DFT results

With r2SCAN+rVV10, we obtain for an antipolar Pbca ZrO2 (211) slab in vacuum (5 cation layers) (hkl in the 10.1 × 5.3 × 5.1 Å cell setting, 3 HF/91 Å² adsorbed on each face) (remark: not checked against measurements; sensitive to the arrangement of H; the k-mesh can miss a band edge) a mean IE of the two faces of 7.16 eV, a mean electron affinity of the two faces of 2.76 eV and a theoretical E_g (counting any surface states) of 4.41 eV.